| compound | system | theory | remark | result |
|---|---|---|---|---|
| gas-phase dissociative electron attachment e⁻ + TaCl4(OMe) → TaCl3(OMe) + Cl⁻ | - | B2GP-PLYP-D3(BJ)//ωB97X-D3(BJ) | not checked against measurements | thermochemical threshold at 0 K 0.51 eV |
| rutile TiO2 with 1 Ti replaced by Al and 1 by Ta in a supercell of 8 formula units | lowest arrangement found, (110) film clamped to the lattice of RuO2, space group Cm, the ideal rutile cell's axes a ≤ b, single domain at 0 K and fixed strain | r2SCAN+rVV10 with PBEsol's Born charges and ε∞ | this method missed its lab check; for one orientation of the dopants; seems to include a switch that may be irreversible; the cell is polar, so this may be a frozen ferroelectric's response; r2SCAN+rVV10 missed a lab check of how strain shifts anatase's soft mode; undoped rutile TiO2 comes out much too soft | induced OOP polarization at 1 MV/cm (dielectrically softer sense) 24.54 μC/cm2; stored energy density at an out-of-plane field of 1 MV/cm in the softer direction 11.20 J/cm³ |